First-principles data

When the Ta–vacancy pair moving on the Ge sublattice in tetragonal GeO2 (path: the lowest for long-range travel along one line, charge -3) is calculated with HSE06 (remark: not checked against measurements), the lowest eigenvalue of the saddle-point elastic dipole tensor relative to the orientation-averaged ground state (positive for lattice expansion) is 3.1 eV, the middle principal value of the elastic dipole difference between the transition state and the orientational average of the ground state, positive for expansion is 16.0 eV and the maximum eigenvalue of the elastic dipole difference P_saddle − ⟨Pgs⟩, with ⟨ ⟩ the average over orientations (positive = expansive) is 17.4 eV.